Calculated properties

Compound & Space group & Method & Result \\
\hline
monoclinic Sc$_{6}$AuSe$_{3}$S$_{2}$ & C2/m & r²SCAN & C$_{abs}$/V of a small sphere in water (400–700 nm) 37 μm²/μm³; C$_{abs}$/V of a small sphere in water (700–1350 nm) 6.5 μm²/μm³ \\
monoclinic PuCrNaO$_{6}$ & P2$_{1}$/c & r²SCAN & calculated E$_{g}$ (direct) 1.14 eV; calculated energy gap including spin-orbit interaction 0.86 eV \\
orthorhombic In$_{3}$Co$_{2}$La$_{8}$ & Pmn2$_{1}$ & r²SCAN & volume 29.4 Å3/atom \\
orthorhombic Ag$_{2}$Co$_{2}$La$_{7}$ & Imm2 & r²SCAN & average net Bader charge per La atom 0.83 e; average net Bader charge per Co atom -1.65 e; average net Bader charge per Ag atom -1.25 e \\
rhombohedral MoTeSe & R3m & r²SCAN+rVV10 & elastic stiffness constant C$_{11}$ 155 GPa; elastic stiffness constant C$_{12}$ 37.7 GPa; elastic stiffness constant C$_{13}$ 14.4 GPa; elastic stiffness constant C$_{33}$ 43.8 GPa; elastic stiffness constant C$_{44}$ 16.8 GPa; elastic stiffness constant C$_{14}$ 3.8 GPa \\
tetragonal AgPd$_{5}$S & P4/mmm & r²SCAN & formation enthalpy -0.15 eV/atom \\
orthorhombic HfScGe$_{2}$ & Amm2 & r²SCAN & imaginary dielectric function ε$_{2}$ (interband only) at 0.5 eV 29; imaginary dielectric function ε$_{2}$ (interband only) at 0.75 eV 25; imaginary dielectric function ε$_{2}$ (interband only) at 1 eV 22; imaginary dielectric function ε$_{2}$ (interband only) at 1.25 eV 24; imaginary dielectric function ε$_{2}$ (interband only) at 1.5 eV 23; imaginary dielectric function ε$_{2}$ (interband only) at 2 eV 19 \\
orthorhombic Os$_{2}$GdCP & Cmcm & r²SCAN & density of states at the Fermi energy 0.32 per eV per atom \\